Compound; System; Method; Remark; Result
the aqueous cleavage of the Si-N bond of Si(NHSiH3)(NH2)2-NH2 (a cluster model of silicon nitride) by water; 3 further explicit waters, in pure water, associative path; LC-ωPBE-D3(BJ)/SMD//B3LYP-D4; this method missed its lab check; "Gibbs energy of the second intermediate relative to the separated reactants (adduct, 25 °C) -8.2 kJ/mol; Gibbs energy of the second transition state relative to the separated reactants (Si-N breaks, 25 °C) -3.6 kJ/mol"
Si-N bond breaking in silicon nitride (modeled by the cluster Si(NHSiH3)2(OH)-NHSiH3) by an aqueous etchant of HF plus H3PO4; associative route in 1 M pre-associated etchant with 3 extra explicit solvent waters; ωB97M-V/SMD//B3LYP-D4; this method missed its lab check; Gibbs energy of the second intermediate relative to the separated reactants (adduct, 25 °C) 5.6 kJ/mol